DFT results

Formula; Space group; Case; Functional; Remark; ΔE_sub [eV]
HfPd4Al3; R-3m; Nb substituting for Hf, 1 in 4; HSE06; -; 1.4
orthorhombic AuPtCa2; Amm2, orthorhombic; Na_Ca (next to 4 Au and 3 Pt), site fraction 1/12; SevenNet-0 (machine-learned potential); -; 1.3
monoclinic Al2Ga3P3Sb2; Cm, monoclinic; As_P (site 2 of 2), site fraction 1/9; HSE06; -; 0.1
ilmenite-type TiNiO3; -; Si_Ni, site fraction 1/8; PBEsol; not the ground state; -3.6
Sr2La2O5; Cmce; Ba substituting for La, 1 in 8; SevenNet-l3i5 (machine-learned potential); -; 3.3
tetragonal Al6Co5Rh; P4/mmm, tetragonal; Zn_Al (site 1 of 3), site fraction 1/24; PET-OMat-S (machine-learned potential); -; 1.1
cubic ZnIrBa2O6; Fm-3m, cubic; Cl_O, site fraction 1/18; r²SCAN; not the ground state; 1.8
orthorhombic AlGa2InIrCa; Pmma, orthorhombic; Na_Ca, site fraction 1/4; r²SCAN; -; 1.3
Zr3AlC2 MAX phase; P63/mmc; Sb substituting for Zr (6-fold site), 1 in 18; LDA; doubtful: it includes the strain energy of another functional's geometry; 7.2
rhombohedral Ag4Pt; R-3m, rhombohedral; Au_Ag (next to 12 Ag), site fraction 1/28; TM; doubtful: it includes the strain energy of another functional's geometry; -0.2
cubic PdRhYCa; F-43m, cubic; Li_Pd, site fraction 1/8; PBEsol; doubtful; 1.1
monoclinic CdI3; C2, monoclinic; Br_I (site 2 of 4), site fraction 1/36; r²SCAN; -; 0.1
Ta5WC6; C2/m; Ge substituting for C (next to 4 Ta and 2 W), 1 in 18; MACE-MPA-0 (machine-learned potential); -; 2.6
monoclinic Pb3SSe2; C2/c, monoclinic; Te_S, site fraction 1/6; revTPSS; doubtful: it includes the strain energy of another functional's geometry; 0.5
auricupride (Cu3Au); -; Re_Au, site fraction 1/8; PBEsol; -; 1.9
monoclinic Pb2AlZr5; C2/c, monoclinic; Ga_Al, site fraction 1/4; r2SCAN+SOC; doubtful: it includes the strain energy of another functional's geometry; -0.3
monoclinic Sn2Ge3; C2/m, monoclinic; Si_Ge (site 2 of 3), site fraction 1/18; PBEsol; -; 0.2
tetragonal Ni3YSi3; I4/mmm, tetragonal; Cu_Ni (5-fold site), site fraction 1/12; r2SCAN+rVV10; -; 1.0
LaAuZn2Ge; I4mm; Pt substituting for Au, 1 in 5; PET-OMat-S (machine-learned potential); -; -0.6
hexagonal CdTe; -; Cu_Cd, site fraction 1/18; PET-OMat-S (machine-learned potential); -; 0.9
monoclinic SnPb4STe4; Cm, monoclinic; Bi_Te (site 4 of 4), site fraction 1/12; HSE06; doubtful: it includes the strain energy of another functional's geometry; 1.5
cubic Cu2YMg; Fm-3m, cubic; Sc_Y, site fraction 1/8; PBEsol; -; 0.0
trigonal TiSi2; P3212, trigonal; Bi_Ti, site fraction 1/9; SevenNet-0 (machine-learned potential); -; 4.7
cubic HgMg3S4; P-43m, cubic; Na_Mg, site fraction 1/12; SCAN+rVV10; doubtful: it includes the strain energy of another functional's geometry; 2.8
hexagonal ScYCS; P63mc, hexagonal; N_C, site fraction 1/8; HSE06; -; -2.5
cubic GaCr6Ge; Pm-3, cubic; Zn_Ga, site fraction 1/4; PBEsol; -; 0.8
orthorhombic AgSbS; Pnma, orthorhombic; O_S, site fraction 1/8; PBEsol; -; -0.4
monoclinic TaGdO4; P2/c, monoclinic; Re_Ta, site fraction 1/4; PBEsol; -; 5.8
tetragonal Rh2TaMg; P4/mmm, tetragonal; Nb_Ta, site fraction 1/8; PET-OMAD-S (machine-learned potential); -; 0.2
hexagonal Co3Ti2Si; P63/mmc, hexagonal; Hf_Ti, site fraction 1/12; HSE06; doubtful: it includes the strain energy of another functional's geometry; -0.1
BeGePAs; I212121; C substituting for P, 1 in 16; r²SCAN; doubtful; 2.5
monoclinic BiO2; C2/c, monoclinic; P_Bi (6-fold site), site fraction 1/12; PBEsol; doubtful: it relaxed to a cell whose proportions differ from the given one's by over 8%; -2.6